First-principles data

With DFT-r2SCAN, we obtain for a neutral nitrogen vacancy defect (Vac_{N}) in GaZr₄N₃ [P6₃/mmc] a ΔM_tot per vacancy of 0.00 Bohr magnetons.
With DFT-r2SCAN, we obtain for a neutral sulfur vacancy defect (Vac_{S}) in Cs₂CuNbS₄ [Fddd] a ΔM_tot per vacancy of 0.00 Bohr magnetons.
With r2SCAN+rVV10, we obtain for a neutral selenium vacancy defect (Vac_{Se}) in Cs₄SrSn₃Se₉ [R3] a ΔM_tot per vacancy of 0.00 Bohr magnetons.
With DFT-HSE06, we obtain for a neutral oxygen vacancy defect (Vac_{O}) in GeSiO₄ [I-4] a ΔM_tot per vacancy of 0.00 Bohr magnetons.
With DFT-r2SCAN, we obtain for a neutral tungsten vacancy defect (Vac_{W}) in Mn₃WO₆ [R-3] a ΔM_tot per vacancy of 2 Bohr magnetons.
Calculations on a neutral oxygen vacancy defect (Vac_{O}) in Ba₂SrUO₆ [R-3] with DFT-r2SCAN yield a ΔM_tot per vacancy of 2 Bohr magnetons.
With r2SCAN+U, we obtain for a neutral V vacancy in V2O3 [Ibca] a ΔM_tot per vacancy of 1 Bohr magnetons.
With DFT-r2SCAN, we obtain for a neutral rhenium vacancy defect (Vac_{Re}) in TiTaRe₂ [Fm-3m] a ΔM_tot per vacancy of 0.00 Bohr magnetons.